Calculated properties

With r²SCAN on HSE06 geometries, we obtain for the (Li_Ga–Ca_Ga) defect complex in gallium(III) nitride (charge -2, spin 1/2, about Cs symmetry, nucleus: Li with 4 N at 1.99 to 2.07 Å, part of the defect, 2.07 Å from the atom with the most spin) an isotropic ⁷Li hyperfine coupling a of -4.75 MHz, an axial ⁷Li hyperfine coupling b (A∥ = a + 2b) of 2.40 MHz, a quadrupole coupling eQVzz/h of ⁷Li of -0.17 MHz and a net spin on the atom (in its Voronoi cell) of 0.001 electrons.

With ωB97M-V/SMD//B3LYP-D4, we obtain for the wet-etch step in which aqueous F⁻ together with NH4⁺ breaks the Si-Ge bond of SiH(GeH3)(OH)-GeH3 (cluster model for SiGe) (3 additional explicit water molecules, 1 M preassociated etchant, associative pathway) (remark: this method missed its lab check) a Gibbs energy of the reactant complex relative to the separated reactants (25 °C) of 18.2 kJ/mol, a Gibbs energy of the first intermediate relative to the separated reactants (adduct, 25 °C) of 29.6 kJ/mol, a Gibbs energy of the second transition state relative to the separated reactants (Si-Ge breaks, 25 °C) of 40.5 kJ/mol, a Gibbs energy of the second intermediate relative to the separated reactants (with the bond broken and a new group on the center, 25 °C) of 28.6 kJ/mol, a Gibbs energy of the third transition state relative to the separated reactants (H transfer, 25 °C) of 32.1 kJ/mol and a Gibbs energy of the product complex relative to the separated reactants (25 °C) of -58.3 kJ/mol.

With PBEsol on r²SCAN geometries, we obtain for Nb_Mo in cubic trimolybdenum silicide [No. 223] (chemical potentials bounded by the elemental phases or spontaneous vacancy formation, competing compounds not considered) (remark: not checked against measurements) a solution energy (Mo-rich, Nb from bulk Nb) of -0.34 eV and a solution energy (Si-rich, Nb from bulk Nb) of -0.83 eV.

With PBEsol ΔSCF on r²SCAN+rVV10 geometries, we obtain for a Cl atom (in AlCl2; bonded to Al) of the adsorbed product of the step AlCl3 → AlCl2* + Cl* on clean Al(111) surface (adsorbate coverage of 0.91 per nm²) (remark: not checked against measurements; the product may have lower forms) a core-level Cl 2p3/2 binding-energy shift (relative to Cl bonded to Al in gaseous AlCl3, after adding the adsorbate-free surface's work function) of -3.47 eV.

Calculations on an O atom (neighbours Zn at 1.82 Å (which has 3 O), Zn at 1.93 Å (4 O), Zn at 1.95 Å (5 O); 3.61 Å from the defect) at an O vacancy (charge +2; the missing O was bonded to 2 Ga and 2 Zn; nearest metals Zn at 2.1 Å, Ga at 2.5 Å, Ga at 2.6 Å, Ga at 2.6 Å and Zn at 2.7 Å) in amorphous gallium-zinc oxide (1:2 Ga:Zn) with HSE06 ΔSCF on r²SCAN geometries (remark: not checked against measurements; a learned potential made the glass; without the cell's charged background, about 0.2 eV higher per unit of positive charge) yield a core-level O 1s binding-energy shift (relative to its element's mean in the defect-free film) of -1.02 eV.

Calculations on InSb (F-43m) with Mg on 6.25% of the In sites (9.0×10²⁰ cm⁻³) (periodic array of neutral dopants, at the undoped r2SCAN+rVV10 lattice, no spin-orbit coupling) with HSE06 on r²SCAN geometries (remark: not checked against measurements) yield a band velocity relative to the undoped band's (corrected for the array's band folding, at the Fermi surface) of 0.96, a spectral weight kept by the unfolded band (at the Fermi surface) of 97 %, a share of the band on Mg (at the Fermi surface) of 0.5 % and a share of the band on the replaced atom before doping (at the Fermi surface) of 1.3 %.

Calculations on the etch step (*O)2(*SiCl)SiCl + Cl(g) → (*O)(*SiCl)SiCl2 + *O• (Cl• breaking the Si-O back bond, from the Si side; O inserted in two of its back bonds) on dimer-reconstructed Si(100)-(2×1) surface with each dimer atom capped by one Cl (1.18 nm² surface cell) with HSE06-D3(BJ)//r²SCAN+rVV10 (remark: not checked against measurements; without the halogen atom's spin-orbit coupling) yield an adsorption energy before reaction (negative if bound) of -0.21 eV.

Calculations on the reaction Sn-O + NH3 → Sn-NH2 + H-O of one molecule with one Sn-O bond in amorphous SnO2 (at one 2.07 Å bond picked as typical, with the attacked Sn bonded to 5 O, and the leaving O to 3 Sn at angles of 113° and 128° to the bond, with the molecule beside it, before it reacts) with r²SCAN+rVV10 (remark: a learned potential made the glass; other bonds change too) yield a distance from the attacked Sn to the leaving O of 2.04 Å, a distance from the attacked Sn to the molecule's N of 3.47 Å, a distance from the molecule's N to the transferred H of 1.03 Å and a distance from the leaving O to the transferred H of 2.91 Å.

With r2SCAN, we obtain for an In atom (bonded to 4 O; 3.78 Å from the defect) at an O vacancy holding two H (charge 0; as two H on metals; the missing O was bonded to 3 In and 1 Ga; nearest metals In at 1.9 Å, In at 2.1 Å, Ga at 2.4 Å, In at 2.5 Å and In at 3.9 Å) in amorphous indium-gallium oxide (1:1 In:Ga) (remark: such values missed their lab check, which had only other elements; a learned potential made the glass) a quadrupole coupling C_Q of ¹¹⁵In of 387 MHz and a field-gradient asymmetry η of 0.55.

With HSE06 on r²SCAN geometries, we obtain for the recoil ejection of GeH from the surface of Ge(100)-(2×1) with one OH and one H on each dimer, all OH on the same side of the dimer row (entire GeH fragment knocked perpendicularly away from the surface, initially held by 3 Ge–Ge bonds with its Ge atom 2.12 Å lower than the highest atom, lateral cell area 1.28 nm², 0 K) (remark: the same calculation in r2SCAN missed its lab check on differences between elements' cohesive energies) a frozen-atom removal energy (to take neutral GeH far away with every atom frozen) of 5.83 eV.

Calculations on Ir diffusion by exchange with a vacancy in hexagonal tantalum mononitride [No. 189] (occupying the Ta lattice site, associated with a missing Ta atom) with RPBE on r²SCAN geometries (remark: the same calculation in r2SCAN missed its lab check; may not be converged with the cell's size) yield an activation energy of diffusion at a fixed vacancy concentration of 3.13 eV.

With r2SCAN, we obtain for a (V_N + 2F) defect near the interface of HfO2 with the GaN(0001) substrate (depth 1.5 Å in the GaN, Ga-polar (0001) face against HfO2, interface 1) (remark: one site in one model; the defect moves or rebonds away from this site; includes a wider rearrangement of the stack; not checked against measurements) a binding energy (positive if bound) relative to 2 separate atoms of interstitial F 5.1 Å into the GaN (Fermi level at the VBM of GaN) of 7.27 eV, a binding energy (positive if bound) relative to 2 separate atoms of interstitial F 5.1 Å into the GaN (Fermi level at mid-gap of GaN) of 7.06 eV and a binding energy (positive if bound) relative to 2 separate atoms of interstitial F 5.1 Å into the GaN (Fermi level at the CBM of GaN) of 4.69 eV.

With RPBE on r²SCAN geometries, we obtain for substitutional indium on an nickel site in a-Ni50Ta50 (average over sites) (remark: the same calculation in r2SCAN missed its lab check; a learned potential made the glass; some hops end in hardly any well; only 1 site gave a value; sites were chosen for an easy hop of the host's atom) an activation energy of the vacancy hop relative to Ni's own (barrier difference less binding) of 0.51 eV.

With ωB97M-V with measured sublimation enthalpies, we obtain for the reaction Al(C2H5)3(g) + 1/2 [Cu(Me-amd)]2(g) → Cu(s) + Al(Me-amd)(C2H5)2(g) + C2H4(g) + 1/2 H2(g) (Me-amd: N,N'-dimethylacetamidinate) (remark: this method missed its lab check) a reaction enthalpy at 298 K of -1.27 eV.

With r²SCAN+rVV10, we obtain for a rutile-type GeO2(110) slab with 0.9 HCl per nm² adsorbed on its originally bare surface (1.07 nm² surface cell) (remark: sensitive to the slab's thickness) a number of broken back bonds in the cell of 0.

Calculations on H2 on Rh(211) with 5.6 preadsorbed Cl atoms per nm² (surface cell area 1.07 nm²) with rev-vdW-DF2 (remark: this method missed its lab check on clean surfaces) yield an adsorption energy (negative if bound) of -0.28 eV.

Calculations on the surface dissociation step SiI2CH2CHCH2* + * → SiICH2CHCH2* + I* on Co/Si-terminated CoSi2(110) with RPBE//rev-vdW-DF2 (remark: not checked against measurements; the surface itself rearranges) yield a reaction energy (each species adsorbed separately) of -0.19 eV.

With r²SCAN with a full core hole, we obtain for an O atom (neighbours In at 2.09 Å (which has 6 O), In at 2.12 Å (6 O), In at 2.16 Å (6 O)) in amorphous indium-gallium oxide (2:1 In:Ga) (defect-free quenched configuration #3, spectral broadening 1 eV, measured ZnO peak used as the energy calibration standard) (remark: such values missed their lab check; a learned potential made the glass) an onset of the O K-edge absorption (where the cross-section reaches 0.25 Mb) of 531.23 eV, a centroid of the O K-edge absorption (over 528 to 548 eV) of 538.30 eV, a peak energy of the O K-edge absorption (1st of 3 peaks) of 533.0 eV, a peak energy of the O K-edge absorption (2nd of 3 peaks) of 537.2 eV and a peak energy of the O K-edge absorption (3rd of 3 peaks) of 539.1 eV.

Calculations on diffusion of the pair of substitutional Ta and a vacancy on Si sites along the coincidence interface of tetragonal MoSi2(110) with Ti-terminated TiN(111) (4:9 surface unit cells, twist angle 0.1°, in-plane strain in TiN of 0.9% and 0.6%) with RPBE (remark: the same calculation in r2SCAN missed its lab check; an idealized interface; may be too low, as the bulk's cell is small) yield a segregation energy from the same defect in bulk MoSi2 (negative if bound) of -1.23 eV.

Calculations on a threefold-coordinated Si with two Si and one O neighbours and a dangling bond, near the SiO2/Si(001) interface (model 3) (0.7 Å into the Si from interface 2, total charge +1, reaction: Si-H + H in a bond of the channel → bare Si + H2) with r²SCAN + transition-state theory with a kT/h prefactor (remark: one path at one site in one model; the H2 is bound to the site; the same calculation in HSE06 missed its lab check) yield a log10 of the zero-point-corrected forward rate per second (at 125 °C) of 2.0, a log10 of the zero-point-corrected forward rate per second (at 400 °C) of 6.7, a log10 of the zero-point-corrected reverse rate per second (at 125 °C) of 7.3 and a log10 of the zero-point-corrected reverse rate per second (at 400 °C) of 9.8.

Calculations on the gas-phase oxidative-addition pathway from Ru(CH2CHCH2)2 + CH4 to RuH(CH2CHCH2)2(CH3) with PW6B95-D3(BJ)//ωB97X-D3(BJ) (remark: the same calculation in ωB97M-V missed its lab check on transition metals' reaction enthalpies; a species has a lower, rearranged form) yield a reaction enthalpy at 298 K of 4.9 kJ/mol.

Calculations on the reactant complex of the gas-phase insertion NbH3Cp2 + SiF2 → NbH2(SiHF2)Cp2 (spin-zero state) with r²SCAN-D4//ωB97X-D3(BJ) (remark: not checked against measurements) yield an enthalpy at 298 K relative to the separated reactants of -68.6 kJ/mol.

Calculations on an In atom (bonded to 5 O; 3.27 Å from the defect) at an O vacancy (charge 0; the missing O was bonded to 1 In and 3 Zn; nearest metals In at 1.7 Å, Zn at 1.8 Å, Zn at 2.1 Å, Zn at 2.5 Å and In at 3.3 Å) in amorphous indium-zinc oxide (1:3 In:Zn) with r2SCAN (remark: such values missed their lab check, which had only other elements; a learned potential made the glass; it may ionize in a larger cell) yield a quadrupole coupling C_Q of ¹¹⁵In of 293 MHz and a field-gradient asymmetry η of 0.51.

Calculations on an ordered monolayer of C6H6O (R-OH → RO* + H*, R = phenyl, H* on a surface anion) on ZrO2(-111) (monoclinic, clean surface) (molecular coverage 4.51 nm⁻², 2 per periodic cell) with BEEF-vdW on rev-vdW-DF2 geometries (remark: this kind of calculation missed its lab check; such changes were mostly too negative) yield a change in work function on coating (the step in the vacuum level, with no band bending) of -0.39 eV.

With ωB97M-V//r²SCAN+rVV10, we obtain for the ligand transfer F* + SiCl3(CH3) → Cl* + SiFCl2(CH3), which hands Cl to a top Li atom (originally bonded to 5 F) on LiF(100) (1.18 nm² surface cell) (remark: not checked against measurements) an adsorption energy before reaction (negative if bound) of -0.39 eV, a reaction energy (from the separated reactants to the adsorbed products, before desorption) of 0.50 eV and a reaction energy (from the separated reactants to the separated products, in the surface's lowest form found) of -0.25 eV.

Calculations on an O atom (bonded to 1 In, 1 Ga and 1 Zn; 2.75 Å from the defect) at an O vacancy with one H 2.5 Å away (charge -1; as H on metal; the missing O was bonded to 2 In, 1 Ga and 1 Zn; the metals nearest to the vacant site are In at 1.6 Å, Ga at 1.7 Å, Zn at 2.3 Å, In at 2.6 Å and In at 3.5 Å) in amorphous oxide with a metal composition of In:Ga:Zn = 2:3:1 with r2SCAN (remark: such values missed their lab check; a learned potential made the glass; metals trap two of the electrons, and in HSE06 such forms are almost never as stable as charge +1) yield a quadrupole coupling C_Q of ¹⁷O of 5.08 MHz and a field-gradient asymmetry η of 0.81.

With HSE06, we obtain for the S_Si–H complex near the Si(001)/Si3N4 interface (Si side of interface 1, d = 3.3 Å) (remark: one site in one model; not checked against measurements) a binding energy (positive if bound) relative to interstitial H 8.5 Å into the Si (Fermi level at the VBM of Si) of 0.27 eV and a binding energy (positive if bound) relative to interstitial H 8.5 Å into the Si (Fermi level at mid-gap of Si) of 1.40 eV.

Calculations on N_S in 2H-molybdenum(IV) sulfide (total magnetic moment 1 μB for q = 0 and 0 μB for q = -1) with r2SCAN (remark: depends on the cell's size) yield a mass-weighted displacement ΔQ between the charge states (0/-1) of 0.38 amu^½ Å and a largest displacement of an atom between the charge states (0/-1) of 0.03 Å.

With rev-vdW-DF2, we obtain for the Zn(C2H5)2/Pt(111) adsorption system (remark: some starts fell apart, so it may be short-lived) a zero-point energy change on adsorption of -0.02 eV, a net Bader charge on the adsorbate of 0.53 e, a work function change on adsorption (one adsorbate per 1.29 nm²) of -0.89 eV and a highest harmonic wavenumber of the adsorbate of 3046 cm-1.

Calculations on gaseous IrHCl3 (name: trichlorohydridoiridium) with binary-encounter-Bethe (BEB) theory on G0W0 levels//ωB97X-D3(BJ) (remark: not checked against measurements) yield a peak total electron-impact ionization cross section of 16.7 Å² and an electron energy at the peak of the ionization cross section of 70 eV.

Calculations on the reaction NH3* → NH2* + H* on Ru(10-15) precovered with 2.4 Me-amd per nm² (1.69 nm² cell, Me-amd: N,N'-dimethylacetamidinate) with rev-vdW-DF2 (remark: not checked against measurements) yield a reaction energy (each species adsorbed separately) of -0.45 eV.

With r²SCAN molecular dynamics, we obtain for the recoil ejection of Ti from the surface of initially bare TiN(100), then modified (N replaced by 2 O: 8.4 per nm²) (kick along the outward normal to the Ti atom, which has 4 Ti-O bonds to the surface and lies 0.61 Å below the highest atom, 0.71 nm² cell at 0 K, one trajectory after a recoil of 15.6 eV) a kinetic energy of the Ti along the normal (at 64.12 fs) of 2.83 eV, a kinetic energy of the Ti along the normal (at 80.74 fs) of 2.02 eV, a kinetic energy of the Ti along the normal (at 97.58 fs) of 1.62 eV, a kinetic energy of the Ti along the normal (at 120.04 fs) of 1.24 eV, a kinetic energy of the Ti along the normal (at 142.49 fs) of 1.04 eV and a kinetic energy of the Ti along the normal (at 167.75 fs) of 0.89 eV.